Simulation summary

Within r2SCAN+D3(BJ), W substituting for Ga in Ga2S2Te (I41md) (1 in 16) (remark: doubtful: a missing or small moment may come from starting with too little spin, or none) is found to have a total magnetization of the cell of 1 μ_B and a max. atomic spin moment ms of 0.543 μ_B.

Within mBEEF, the Hg_Ag defect in rubidium silver iron fluoride (Rb2AgFeF6) (Fm-3m, #225) (1 in 4) (remark: not the ground state; doubtful) is found to have a total magnetization of the cell of 19 μ_B.

The Zr_Nb defect (6-fold site) in calcium niobium oxide (CaNb3O6) (Immm, #71) (1 in 12) was studied in r2SCAN meta-GGA, where its cell length a equals 6.696 angstrom, its unit cell dimension b equals 7.118 angstrom, its c equals 10.28 angstrom, its doped-site bond distance d_avg, averaged over the 6 nearest neighbours equals 2.132 angstrom and its volumetric strain based on volume per atom equals 0.760 %.

The V_O⁰ defect in ZnLaSbO (R-3m, #166) (32-atom cell, from the pure elements) was studied in SevenNet-0+D3(BJ) (machine-learned potential), where its defect formation enthalpy ΔHf equals 5.6 eV.

Within r2SCAN meta-GGA, the Sc_Ti defect in TiAu2 intermetallic (I4/mmm, #139) (1 in 9) is found to have a cell length a of 3.446 angstrom, a c of 8.596 angstrom, a doped-site bond distance d_avg, averaged over the 10 nearest neighbours of 2.842 angstrom and a volumetric strain based on volume per atom of 0.848 %.

Within SevenNet-0 (machine-learned potential), a (11-20) slab of CoNi4Cu3 intermetallic (P3m1, #156) (6.2 Å film) is found to have a surface energy per unit area of 1.7 J/m².

Within r2SCAN meta-GGA, the Pb_i⁰ defect in Pb2MgS2Se (I4/mmm, #139) (30-atom cell, from the pure elements) is found to have a defect formation enthalpy ΔHf of 2.6 eV.

A (110) slab of Sc2PdAu intermetallic (P4/mmm, #123) (4.7 Å film) was studied in HISS, where its calculated VBM–CBM gap equals 0.0 eV.

ZrAuNi4 intermetallic (F-43m, #216) was studied in SevenNet-0 (machine-learned potential), where its G_VRH equals 57.00 GPa, its isotropic Young's modulus in the Voigt–Reuss–Hill (VRH) scheme equals 154.9 GPa, its C11 equals 246.4 GPa, its C12 equals 151.4 GPa, its C44 equals 64.41 GPa and its highest Γ-point phonon frequency of the simulation cell equals 337.3 cm^-1.

cesium tetrachloroaluminate(100) surface (Pnma, #62) (11.6 Å film) was studied in TASK (remark: doubtful), where its calculated smallest direct gap equals 7.842 eV.

The (100) surface of La2Rh2In (P4/mbm) (11.4 Å film) was studied in r2SCAN+SOC, where its calculated VBM–CBM gap equals 0.0 eV.

Within DFT (PBEsol), La substituting for Zr in Ba2ZrTiO6 (Fm-3m) (1 in 4) is found to have a substitution energy E_sub of 4.3 eV.